Simulation summary

| Crystal | System | Method | Remark | Result |
|---|---|---|---|---|
| pristine Al-terminated (100) surface of C2/m Al8Mo3 | cut with its top layer 0.37 Å above the next (Al) layer, termination variant 1, primitive surface cell, cell with β = 101° | LAK + Boltzmann transport | the same calculation in r2SCAN missed its lab check on pure metals | diffuse scattering fraction 1 - p (0 for specular scattering) 0.156; current-direction-averaged slope of film resistivity versus inverse thickness per surface, thick-film limit 195.69 μΩ cm nm; surface-scattering contribution to the resistivity–thickness product per surface, thick-film limit, current along [010] 129.48 μΩ cm nm; surface-scattering contribution to the resistivity–thickness product per surface, thick-film limit, current along [001] 258.82 μΩ cm nm; diffuse scattering fraction 1 - p before relaxation (0 for specular scattering) 0.162; surface-scattering contribution to the resistivity–thickness product per surface, thick-film limit, for fully diffuse scattering (p = 0) 1254.52 μΩ cm nm |
| hexagonal close-packed Ru(11-20) coated with a thin melt-quenched Al2O3 film | surface cell of 80 Å², layer of 50 atoms/nm², ensemble average over 2 samples | LAK + Boltzmann transport | the same calculation in r2SCAN missed its lab check; a learned potential made the layer | diffuse scattering fraction 1 - p (0 for specular scattering) 0.805; current-direction-averaged slope of film resistivity versus inverse thickness per surface, thick-film limit 6.18 μΩ cm nm; surface-scattering contribution to the resistivity–thickness product per surface, thick-film limit, current along [0001] 3.44 μΩ cm nm; surface-scattering contribution to the resistivity–thickness product per surface, thick-film limit, current along [1-100] 8.91 μΩ cm nm |
| bare, flat (100) face of bcc tungsten | simulation cell covering 161 Å² of surface | PBEsol + Boltzmann transport | the same calculation in r2SCAN missed its lab check; the bare face reconstructs in this cell | diffuse scattering fraction 1 - p (0 for specular scattering) 0.479; thickness-normalized surface resistivity contribution, Δρ·t per surface, thick film 8.29 μΩ cm nm; diffuse scattering fraction 1 - p before relaxation (0 for specular scattering) 0.584; surface-scattering contribution to the resistivity–thickness product per surface, thick-film limit, for fully diffuse scattering (p = 0) 17.31 μΩ cm nm |
| fcc Cu(111) with one adsorbed Si atom per cell | 89 Å² surface cell | LAK + Boltzmann transport | the same calculation in r2SCAN missed its lab check | diffuse scattering fraction 1 - p (0 for specular scattering) 0.525; thickness-normalized surface resistivity contribution, Δρ·t per surface, thick film 6.16 μΩ cm nm; diffuse scattering cross section per defect 28.5 Å²; defect-induced increase in the resistivity-thickness product, scaled to a defect density of 1 nm⁻² 3.35 μΩ cm nm |
| hexagonal close-packed Ru(10-11) coated with a thin melt-quenched RuO2 film | 43 at./nm² overlayer, 2-sample average, termination with as-cut d12 = 0.34 Å, surface cell A = 105 Å² | PBEsol + Boltzmann transport | the same calculation in r2SCAN missed its lab check; a learned potential made the layer | diffuse scattering fraction 1 - p (0 for specular scattering) 0.869; current-direction-averaged slope of film resistivity versus inverse thickness per surface, thick-film limit 7.87 μΩ cm nm; surface-scattering contribution to the resistivity–thickness product per surface, thick-film limit, current along [1-210] 7.66 μΩ cm nm; surface-scattering contribution to the resistivity–thickness product per surface, thick-film limit, current along [10-1-2] 8.08 μΩ cm nm |
| CoSi(110) (B20 phase) with a clean, flat Si-terminated surface | termination whose top layer sits 0.58 Å above the next (Co/Si) layer, primitive surface unit cell | r2SCAN + Boltzmann transport | this method missed its lab check on pure metals; leaves out conduction by topological surface states | diffuse scattering fraction 1 - p (0 for specular scattering) 0.137; current-direction-averaged slope of film resistivity versus inverse thickness per surface, thick-film limit 29.25 μΩ cm nm; surface-scattering contribution to the resistivity–thickness product per surface, thick-film limit, current along [001] 32.65 μΩ cm nm; surface-scattering contribution to the resistivity–thickness product per surface, thick-film limit, current along [1-10] 25.84 μΩ cm nm; diffuse scattering fraction 1 - p before relaxation (0 for specular scattering) 0.141; surface-scattering contribution to the resistivity–thickness product per surface, thick-film limit, for fully diffuse scattering (p = 0) 213.03 μΩ cm nm |
| CsCl-type NiAl(110) under a thin melt-quenched Ru layer | layer of 34 atoms per nm², mean of 2 samples, 93 Å² surface cell | r2SCAN + Boltzmann transport | this method missed its lab check on pure metals; a learned potential made the layer; so thin a layer can crystallize, which makes the result depend on the cell; the samples are probably one ordered structure | diffuse scattering fraction 1 - p (0 for specular scattering) 0.544; current-direction-averaged slope of film resistivity versus inverse thickness per surface, thick-film limit 7.53 μΩ cm nm; surface-scattering contribution to the resistivity–thickness product per surface, thick-film limit, current along [001] 4.51 μΩ cm nm; surface-scattering contribution to the resistivity–thickness product per surface, thick-film limit, current along [1-10] 10.58 μΩ cm nm |
| N/θ-CuAl2(001) (Al termination, 1 adatom/cell) | simulation cell covering 144 Å² of surface | r2SCAN + Boltzmann transport | this method missed its lab check on pure metals | diffuse scattering fraction 1 - p (0 for specular scattering) 0.347; thickness-normalized surface resistivity contribution, Δρ·t per surface, thick film 6.90 μΩ cm nm; diffuse scattering cross section per defect 23.4 Å²; defect-induced increase in the resistivity-thickness product, scaled to a defect density of 1 nm⁻² 4.66 μΩ cm nm |
| Si-terminated fluorite NiSi2(111) with one surface Si vacancy per cell | cleaved so that the top layer lies 0.78 Å above the next layer, (Ni), surface cell of 151 Å² | r2SCAN + Boltzmann transport | this method missed its lab check on pure metals | diffuse scattering fraction 1 - p (0 for specular scattering) 0.593; thickness-normalized surface resistivity contribution, Δρ·t per surface, thick film 17.98 μΩ cm nm; diffuse scattering cross section per defect 14.7 Å²; defect-induced increase in the resistivity-thickness product, scaled to a defect density of 1 nm⁻² 4.47 μΩ cm nm |
| ScAl(110) surface (CsCl prototype) with one hydrogen adatom per simulation cell | simulation cell covering 128 Å² of surface | LAK + Boltzmann transport | the same calculation in r2SCAN missed its lab check on pure metals; the bare face reconstructs in this cell | diffuse scattering fraction 1 - p (0 for specular scattering) 0.114; current-direction-averaged slope of film resistivity versus inverse thickness per surface, thick-film limit 4.38 μΩ cm nm; surface-scattering contribution to the resistivity–thickness product per surface, thick-film limit, current along [001] 3.66 μΩ cm nm; surface-scattering contribution to the resistivity–thickness product per surface, thick-film limit, current along [1-10] 5.09 μΩ cm nm; diffuse scattering cross section per defect 9.6 Å²; defect-induced increase in the resistivity-thickness product, scaled to a defect density of 1 nm⁻² 3.71 μΩ cm nm |
| face-centred cubic rhodium (100) surface carrying one nitrogen adatom per surface cell | simulation cell covering 116 Å² of surface | PBEsol + Boltzmann transport | the same calculation in r2SCAN missed its lab check | diffuse scattering fraction 1 - p (0 for specular scattering) 0.544; thickness-normalized surface resistivity contribution, Δρ·t per surface, thick film 3.64 μΩ cm nm; diffuse scattering cross section per defect 18.9 Å²; defect-induced increase in the resistivity-thickness product, scaled to a defect density of 1 nm⁻² 1.26 μΩ cm nm |
| bare, flat (100) face of bcc molybdenum | simulation cell covering 159 Å² of surface | PBEsol + Boltzmann transport | the same calculation in r2SCAN missed its lab check; the bare face reconstructs in this cell | diffuse scattering fraction 1 - p (0 for specular scattering) 0.619; thickness-normalized surface resistivity contribution, Δρ·t per surface, thick film 7.58 μΩ cm nm; diffuse scattering fraction 1 - p before relaxation (0 for specular scattering) 0.630; surface-scattering contribution to the resistivity–thickness product per surface, thick-film limit, for fully diffuse scattering (p = 0) 12.25 μΩ cm nm |
| fluorite PtAl2(110) with a flat, clean surface | minimal surface repeat unit | LAK + Boltzmann transport | the same calculation in r2SCAN missed its lab check on pure metals | diffuse scattering fraction 1 - p (0 for specular scattering) 0.353; current-direction-averaged slope of film resistivity versus inverse thickness per surface, thick-film limit 5.14 μΩ cm nm; surface-scattering contribution to the resistivity–thickness product per surface, thick-film limit, current along [1-10] 4.04 μΩ cm nm; surface-scattering contribution to the resistivity–thickness product per surface, thick-film limit, current along [001] 6.26 μΩ cm nm; diffuse scattering fraction 1 - p before relaxation (0 for specular scattering) 0.260; surface-scattering contribution to the resistivity–thickness product per surface, thick-film limit, for fully diffuse scattering (p = 0) 14.56 μΩ cm nm |
| MnP-type NiSi(010) under a thin melt-quenched TiN layer | layer of 44 atoms per nm², mean of 2 samples, 114 Å² surface cell | r2SCAN + Boltzmann transport | this method missed its lab check on pure metals; a learned potential made the layer; so thin a layer can crystallize, which makes the result depend on the cell; a lower electronic state was found but not used | diffuse scattering fraction 1 - p (0 for specular scattering) 0.907; current-direction-averaged slope of film resistivity versus inverse thickness per surface, thick-film limit 19.67 μΩ cm nm; surface-scattering contribution to the resistivity–thickness product per surface, thick-film limit, current along [100] 15.40 μΩ cm nm; surface-scattering contribution to the resistivity–thickness product per surface, thick-film limit, current along [001] 23.93 μΩ cm nm |
| face-centred cubic iridium (111) surface carrying one fluorine adatom per surface cell | simulation cell covering 102 Å² of surface | PBEsol + Boltzmann transport | the same calculation in r2SCAN missed its lab check | diffuse scattering fraction 1 - p (0 for specular scattering) 0.627; thickness-normalized surface resistivity contribution, Δρ·t per surface, thick film 3.68 μΩ cm nm; diffuse scattering cross section per defect 9.4 Å²; defect-induced increase in the resistivity-thickness product, scaled to a defect density of 1 nm⁻² 0.55 μΩ cm nm |
| bcc tungsten (110) surface beneath a thin TaN film quenched from the melt | surface cell of 114 Å², layer of 44 atoms/nm², ensemble average over 2 samples | PBEsol + Boltzmann transport | the same calculation in r2SCAN missed its lab check; a learned potential made the layer | diffuse scattering fraction 1 - p (0 for specular scattering) 0.686; current-direction-averaged slope of film resistivity versus inverse thickness per surface, thick-film limit 9.22 μΩ cm nm; surface-scattering contribution to the resistivity–thickness product per surface, thick-film limit, current along [001] 11.10 μΩ cm nm; surface-scattering contribution to the resistivity–thickness product per surface, thick-film limit, current along [1-10] 7.33 μΩ cm nm |
| bcc tungsten (100) surface beneath a thin WO3 film quenched from the melt | surface cell of 161 Å², layer of 45 atoms/nm², ensemble average over 2 samples | r2SCAN + Boltzmann transport | this method missed its lab check; a learned potential made the layer; the bare face reconstructs in this cell; a lower electronic state was found but not used | diffuse scattering fraction 1 - p (0 for specular scattering) 0.785; thickness-normalized surface resistivity contribution, Δρ·t per surface, thick film 15.27 μΩ cm nm |
| (0001) surface of hexagonal close-packed ruthenium with one adsorbed aluminum atom per surface cell | simulation cell covering 101 Å² of surface | LAK + Boltzmann transport | the same calculation in r2SCAN missed its lab check | diffuse scattering fraction 1 - p (0 for specular scattering) 0.327; thickness-normalized surface resistivity contribution, Δρ·t per surface, thick film 2.35 μΩ cm nm; diffuse scattering cross section per defect 29.6 Å²; defect-induced increase in the resistivity-thickness product, scaled to a defect density of 1 nm⁻² 2.12 μΩ cm nm |
| Si-terminated MnP-type PtSi(001) with a flat, clean surface | cut with its top layer 0.66 Å above the next (Pt) layer, primitive surface cell | LAK + Boltzmann transport | the same calculation in r2SCAN missed its lab check on pure metals | diffuse scattering fraction 1 - p (0 for specular scattering) 0.069; current-direction-averaged slope of film resistivity versus inverse thickness per surface, thick-film limit 1.70 μΩ cm nm; surface-scattering contribution to the resistivity–thickness product per surface, thick-film limit, current along [010] 3.18 μΩ cm nm; surface-scattering contribution to the resistivity–thickness product per surface, thick-film limit, current along [100] 0.25 μΩ cm nm; diffuse scattering fraction 1 - p before relaxation (0 for specular scattering) 0.098; surface-scattering contribution to the resistivity–thickness product per surface, thick-film limit, for fully diffuse scattering (p = 0) 24.66 μΩ cm nm |
| Al/Ti-terminated D022 Al3Ti(001) with a flat, clean surface | minimal surface repeat unit | PBEsol + Boltzmann transport | the same calculation in r2SCAN missed its lab check on pure metals | diffuse scattering fraction 1 - p (0 for specular scattering) 0.122; thickness-normalized surface resistivity contribution, Δρ·t per surface, thick film 2.98 μΩ cm nm; diffuse scattering fraction 1 - p before relaxation (0 for specular scattering) 0.099; surface-scattering contribution to the resistivity–thickness product per surface, thick-film limit, for fully diffuse scattering (p = 0) 24.36 μΩ cm nm |
| IrAl(110) surface (CsCl prototype) with one fluorine adatom per simulation cell | simulation cell covering 101 Å² of surface | r2SCAN + Boltzmann transport | this method missed its lab check on pure metals; a wider cell would probably scatter more | diffuse scattering fraction 1 - p (0 for specular scattering) 0.260; current-direction-averaged slope of film resistivity versus inverse thickness per surface, thick-film limit 11.31 μΩ cm nm; surface-scattering contribution to the resistivity–thickness product per surface, thick-film limit, current along [001] 2.28 μΩ cm nm; surface-scattering contribution to the resistivity–thickness product per surface, thick-film limit, current along [1-10] 20.06 μΩ cm nm; diffuse scattering cross section per defect 1.2 Å²; defect-induced increase in the resistivity-thickness product, scaled to a defect density of 1 nm⁻² 0.53 μΩ cm nm |
| hexagonal close-packed Ru(10-10) coated with a thin melt-quenched SiC film | 43 at./nm² overlayer, 2-sample average, termination with as-cut d12 = 0.78 Å, surface cell A = 92 Å² | LAK + Boltzmann transport | the same calculation in r2SCAN missed its lab check; a learned potential made the layer | diffuse scattering fraction 1 - p (0 for specular scattering) 0.725; current-direction-averaged slope of film resistivity versus inverse thickness per surface, thick-film limit 4.90 μΩ cm nm; surface-scattering contribution to the resistivity–thickness product per surface, thick-film limit, current along [1-210] 6.47 μΩ cm nm; surface-scattering contribution to the resistivity–thickness product per surface, thick-film limit, current along [0001] 3.33 μΩ cm nm |
| RuAl(110) (CsCl type) + 0.75 ML self-adatoms (random lattice sites) | mean over 2 configurations, 101 Å² surface unit cell | r2SCAN + Boltzmann transport | this method missed its lab check on pure metals | diffuse scattering fraction 1 - p (0 for specular scattering) 0.804; current-direction-averaged slope of film resistivity versus inverse thickness per surface, thick-film limit 8.77 μΩ cm nm; surface-scattering contribution to the resistivity–thickness product per surface, thick-film limit, current along [001] 5.02 μΩ cm nm; surface-scattering contribution to the resistivity–thickness product per surface, thick-film limit, current along [1-10] 12.52 μΩ cm nm |
| D513 Ni2Al3(11-20) with one adsorbed N atom per cell | 135 Å² surface cell | r2SCAN + Boltzmann transport | this method missed its lab check on pure metals | diffuse scattering fraction 1 - p (0 for specular scattering) 0.431; current-direction-averaged slope of film resistivity versus inverse thickness per surface, thick-film limit 13.10 μΩ cm nm; surface-scattering contribution to the resistivity–thickness product per surface, thick-film limit, current along [0001] 15.21 μΩ cm nm; surface-scattering contribution to the resistivity–thickness product per surface, thick-film limit, current along [1-100] 10.98 μΩ cm nm; diffuse scattering cross section per defect 46.8 Å²; defect-induced increase in the resistivity-thickness product, scaled to a defect density of 1 nm⁻² 14.24 μΩ cm nm |